HSE run on zinc blende GaAs (#216), substitutional nickel on the gallium site (NiGa), net spin 3 μB at charge 0 and 2 μB at charge -1 finished: transition level ε(-/0) measured from the VBM = 0.11 eV, transition level ε(-/0) measured down from the CBM = 1.24 eV [experiment: GaAs (F-43m): defect level above the valence band 0.21 eV (for Ni, deep acceptor)]
LAK on r²SCAN geometries run on Zn-site-doped ZnO (P63mc, [Nb]/([Nb]+[Zn]) = 6.25%, N_Nb = 2.6×10²¹ cm⁻³), periodic array of neutral dopants, at the undoped r2SCAN lattice, no spin-orbit coupling (remark: not checked against measurements) finished: electron–dopant scattering potential (rms matrix element × cell volume) for states 0.60 Å⁻¹ apart and 1.05 eV from the band edge = 11 eV Å³